Computed values

Within DFT-LDA, B<sub>6</sub>AsP<sub>3</sub>Sb<sub>2</sub> in P1, #1 is found to have a calculated bandgap energy of 0.67 eV.